First-principles data

Task: estimate the TASK on r²SCAN+rVV10 geometries result for a metal-ferroelectric-metal stack of (111)-oriented Pca2_1 ZrO2 and Pt(111) electrodes at zero bias (tFE = 6 cation layers, Pt (fcc) strained to the FE, abrupt interfaces, single domain, P referenced to Fm-3m fluorite) (remark: not checked against measurements).
Answer: out-of-plane electric field Ez inside the film (negative if antiparallel to P) -0.7 MV/cm

Q: What does r²SCAN+rVV10//rev-vdW-DF2 give for Co(CH3N(CH2)CH2CH2N(CH3)CH3)Cl2 adsorbed on Si-terminated CoSi2(111) (remark: the same calculation in rev-vdW-DF2 missed its lab check)?
A: The formation energy relative to Co(s), CH4(g), NH3(g), HCl(g) and H2(g) is 3.67 eV.

Task: estimate the HISS result for a nitrogen–silicon divacancy (Va_N–Va_Si) in beta-Si3N4 (N sublattice position coordinated by 3 Si atoms, mean separation 1.73 Å, total spin magnetization 2 μB (charge state +1), 1 μB (charge state 0)).
Answer: mass-weighted structural difference ΔQ = (Σ mi ΔR_i²)^½ between charge states +1 and 0 1.41 amu^½ Å and max. atomic displacement, +1/0 0.23 Å

Q: What does HSE06 hybrid DFT give for H_i defect in amorphous In-Ga-Zn oxide, cation ratio In:Ga:Zn = 3:2:1 (model 3 (174 atoms/cell)) (remark: a learned potential made the glass; the activation energy is too high, to judge by measurements)?
A: The long-range diffusion barrier relative to the most stable site, q = +1 is 1.47 eV.